At the r²SCAN level, tetragonal AgLiO (I4/mmm, #139) shows an E_form of -1.12 eV atom⁻¹. At the r²SCAN level, Fe7Co (P2/m) shows a N(EF) of 0.63 per eV per atom. At the r2SCAN shifted to the HSE06 gap level, triclinic magnesium pyrovanadate (P-1, #2) shows a refractive index for 589 nm light polarised at an angle of 35° to the b-axis of 1.97, a refractive index n at 36° from [100] (λ = 589 nm) of 2.09 and a refractive index (589 nm, 27° from c) of 2.16. According to r²SCAN, orthorhombic Al2Rh5Si (Pbam, #55) has a plasma energy of 2.67 eV, a root-mean-square Fermi velocity of 3.17 ×10⁵ m/s, a product of electrical resistivity ρ and carrier mean free path λ of 23.4 ×10⁻¹⁶ Ω m², a lowest plasma frequency ωp of 2.15 eV, a largest principal value of ωp of 3.45 eV and a ρλ product along the best axis of 15.0 ×10⁻¹⁶ Ω m². According to r²SCAN, monoclinic W8Nb2Ta (C2/m, #12) has an E_form of -0.06 eV atom⁻¹. According to r²SCAN, rhombohedral MnMg2Lu3S8 (R-3m, #166) has a magnetic polarization J of 0.15 T and a Fermi-level spin polarization of 100 %. According to HSE, tetragonal ULiAsN (P4/nmm, #129) has a calculated energy band gap of 0.00 eV. At the r²SCAN level, the 119Sn Mössbauer spectrum of cubic Sn2Ti6N (Fm-3m, #225) shows an isomeric shift of Sn referred to CaSnO3 or SnO2 of 1.49 mm/s, a quadrupole splitting ΔEQ of Sn of 0.00 mm/s, a main component Vzz of the EFG tensor at Sn of 0.019 ×10²¹ V/m² and an electric field gradient asymmetry η at the tin nucleus of 0.00.